Crystal, Theory, "log10 of the forward rate coefficient in s⁻¹ per surface site at 200 °C, for unit coverages of the reactants", "log10 of the forward rate coefficient in s⁻¹ per surface site at 300 °C, for unit coverages of the reactants", "log10 of the forward rate coefficient in s⁻¹ per surface site at 400 °C, for unit coverages of the reactants", "log10 of the reverse rate constant in s⁻¹ at 300 °C, per site at unit coverages"
*CCHCHCHC(C)O + *O → *CCHCHCC(C)O + *OH on Ir(211), harmonic transition-state theory on RPBE//rev-vdW-DF2, -4.5, -1.4, 0.9, -1.6